{"formula": "GeSi3", "sg": "P3m1, trigonal", "xc": "PBE0@PBE", "calculated smallest direct gap [eV]": 1.996}